Computed values

compound, space group, case, functional, remark, surface formation energy [J/m^2]
Hg5K16Te8, #123, (001) slab, r2SCAN+rVV10, -, 0.4
HfN, #194, (20-21) slab, r²SCAN, -, 2.2
Nb2Sc2N5H, #5, (103) slab, r²SCAN, -, 1.3
SnBa3Ge3Se, #62, (100) slab, r²SCAN, perhaps lowered by a distortion, 0.5